Computed values

| Formula | Case | Functional | Remark | Longest Ru-Cl bond length in the adsorbate [Å] |
|---|---|---|---|---|
| RuCl₂(CO)₃/RuAl(100) (Al-terminated, Al precoverage 14.9 nm⁻²) | supercell area of 1.07 nm² | rev-vdW-DF2 | it may split as it lands; the layer is metastable | 2.72 |